Q: What does r²SCAN give for Rh4Pt4In2P (No. 123)?
A: The calculated band gap is 0.0 eV.